Calculated properties

We ran DFT-HSE06 on C at the O position adjacent to C at the O position in monoclinic hafnium dioxide [P2₁/c, no. 14] (charge -1, spin 1/2, on the O site with 4 Hf at a mean 2.20 Å and the O site with 3 Hf at a mean 2.08 Å, about C1 symmetry, nucleus: Hf with 6 O at 2.02 to 2.51 Å and 1 C at 2.23 Å, 2.23 Å from the atom with the most spin) (remark: hardly checked against measurements for such a metal; the orbital term is left out, and may be large; the isotropic part lacks core polarization) and found that its isotropic hyperfine coupling constant of ¹⁷⁷Hf is -26.9 MHz and its ¹⁷⁷Hf anisotropic hyperfine parameter b (A∥ = a + 2b) is 2.77 MHz. We ran r²SCAN on HSE06 geometries on a missing O atom adjacent to C at the O position in HZO (HfZrO₄) [Pc, no. 7] (polar orthorhombic phase, Hf and Zr in alternate (001) planes, charge +1, spin 1/2, on the O site with 2 Hf and 2 Zr at a mean 2.19 Å and the O site with 2 Hf and 2 Zr at a mean 2.19 Å, about C1 symmetry, nucleus: Hf with 5 O at 2.04 to 2.20 Å and 1 C at 2.19 Å, 2.19 Å from the atom with the most spin) (remark: this charge is never the stable one; the isotropic part lacks core polarization) and found that its isotropic hyperfine coupling constant of ¹⁷⁷Hf is -28.4 MHz and its ¹⁷⁷Hf anisotropic hyperfine parameter b (A∥ = a + 2b) is 0.97 MHz. When interstitial H adjacent to N at the O position in hafnon (hafnium orthosilicate) (charge +1, spin 1/2, about C1 symmetry, nucleus: Hf with 7 O at 2.04 to 2.30 Å, 1 N at 2.23 Å and 1 H at 2.55 Å, 2.23 Å from the atom with the most spin) is calculated with r²SCAN on HSE06 geometries (remark: this charge is never the stable one; the isotropic part lacks core polarization), the isotropic hyperfine coupling constant of ¹⁷⁷Hf is -16.4 MHz and the ¹⁷⁷Hf anisotropic hyperfine parameter b (A∥ = a + 2b) is -0.31 MHz.